DFT results

1. SiSeS (space group Pna2₁): r2SCAN+rVV10 calculated minimum direct energy gap 3.03 eV